In interstitial near the amorphous Al2O3/amorphous InGa3Zn2O8 interface, 1.0 Å into the amorphous Al2O3 from interface 1, bonded to 4 O at charge +3 | TASK (remark: one site in one model; shallow levels aren't counted; includes a wider rearrangement of the stack; the defect moves or rebonds away from this site) | charge state stable throughout the band gap of amorphous InGa3Zn2O8: 3 e
Ga substituting for Hf near the a-HfO2/a-InGa3Zn2O8 interface, a-HfO2 side, 1.7 Å from interface 1, site with 5 O nearest neighbors | DFT-r2SCAN (remark: one site in one model; shallow levels aren't counted) | charge state stable throughout the band gap of amorphous InGa3Zn2O8: -1 e